First-principles data

[r2SCAN with spin–orbit coupling] La5GaTe8 (lanthanum gallium telluride) in I-4, No. 82, free carriers (electrons) (remark: The undoped crystal's own electrons and holes change the coefficient by 10 μV/K or more up to 10¹⁸ per cm³ at 900 K, and the second set's often at heavier doping and lower temperature too. Those values hang on the gap, and on giving electrons and holes the same relaxation time. r2SCAN usually makes a gap too narrow. HSE06 gives these bands a gap of 1.38 eV): Seebeck coefficient at 900 K (doping 1e+18 per cm³) = -637 μV/K, Seebeck coefficient at 900 K (doping 1e+19 per cm³) = -475 μV/K, Seebeck coefficient at 900 K (doping 1e+20 per cm³) = -290 μV/K, Seebeck coefficient at 900 K (doping 1e+21 per cm³) = -149 μV/K
[DFT-HSE06] Al3As2CuSe2 in P-4m2, No. 115: electronic permittivity = 7.19, refractive index = 2.68, birefringence = 0.008, reflectance below the gap = 0.209, electronic polarisability = 28.6 Å³ per formula unit